According to rVV10, neutral In_{Ni} (next to 8 Ni and 4 V) in VNi6In in No. 123 (32-atom cell) has a D(E) averaged from about 0.4 eV below to about 0.4 eV above E_F of 0.822 states/eV per atom. According to r²SCAN, Se_{Cl} in Na2H4BO4Cl in No. 129 (1 in 4) has a cell parameter a of 7.274 Å, a lattice parameter c of 4.816 Å, an average nearest-neighbor distance at the 4-coordinate dopant site of 2.313 Å and a relative variation of the volume per atom of 1.808 %. According to LDA, the antifluorite rubidium monoxide (110) surface (19.0 Å film) has a specific surface energy of 0.5 J/m². According to PBEsol, a (100) film of CaPdNiP2 (about 8 Å thick, with Sr for the outermost Ca) has an electron work function of 3.6 eV. At the r2SCAN+rVV10 level, FeAlO4 in I41md (remark: not the ground state) shows a largest single-site spin moment (m_max) of 2.214 μB. According to PBEsol, LaNi2Si2 in No. 129 has a D(E) averaged from about 0.2 eV below to about 0.2 eV above E_F of 0.654 states/eV per atom. According to HSE06, ordered K0.25Li0.75TaO3 in No. 204 has a computed widest gap in the density of states around E_F of 4.474 eV and a computed E_gap (HOMO-LUMO) of 4.474 eV. At the PBEsol level, neutral Rh_{Ti} in Ti6Rh7Al16 in No. 225 (29-atom cell) shows a D(E) averaged from about 0.4 eV below to about 0.4 eV above E_F of 0.498 states/eV per atom. According to HISS, the ordered Cd0.2Hg0.4Zn0.4Te (100) surface in No. 119 (8.9 Å film) has a computed bandgap of 2.0 eV. At the r²SCAN level, Pd12Se15Cl in No. 6 shows a cell parameter a of 7.477 Å, a cell length b of 7.425 Å and a lattice parameter c of 10.58 Å. At the r²SCAN level, Cd_{Al} (next to 6 Ca and 3 Mg) in CaMgAl in No. 189 (1 in 9) shows a D(E) averaged from about 0.4 eV below to about 0.4 eV above E_F of 0.597 states/eV per atom. At the r2SCAN+SOC level, the Cu3Sn2Bi (10-10) surface in No. 194 (7.3 Å film) shows a D(E) averaged from about 0.2 eV below to about 0.2 eV above E_F of 0.412 states/eV per atom. According to HSE06, InBiTe2 in No. 166 has a computed bandgap of 0.0 eV. According to WC, the Ca2GaSi (010) surface in No. 38 (13.2 Å film) (remark: doubtful: it includes the strain energy of another functional's geometry) has a specific surface energy of 1.0 J/m². According to r²SCAN, the Co3Cu2Al8 (110) surface in No. 65 (19.6 Å film) has a D(E) averaged from about 0.2 eV below to about 0.2 eV above E_F of 0.356 states/eV per atom. At the HSE06 level, Al_{Hg} (next to 2 Se and 2 Te) in ordered Mg0.25Hg0.75Se0.5Te0.5 in No. 25 (1 in 12) (remark: doubtful: it includes the strain energy of another functional's geometry) shows an energy of substitution of -0.4 eV.